Computed values

W (Pm-3n), dissolved Be
functional: RPBE on r²SCAN geometries
remark: the same calculation in r2SCAN missed its lab check on differences between solutes
equilibrium Ea for diffusion via vacancies, from the ground-state site: 5.81 eV

cubic copper (Cu) (#225), Os impurity
functional: r²SCAN
remark: this method missed its lab check on differences between solutes
equilibrium Ea for diffusion via vacancies, from the ground-state site: 2.69 eV

hexagonal zirconium (Zr) (#194), Bi impurity
functional: r²SCAN
remark: this method missed its lab check on differences between solutes
equilibrium Ea for diffusion via vacancies, from the ground-state site: 2.76 eV

Ta (Im-3m), dissolved Cd
functional: PBEsol on r²SCAN geometries
remark: the same calculation in r2SCAN missed its lab check on differences between solutes
equilibrium Ea for diffusion via vacancies, from the ground-state site: 3.91 eV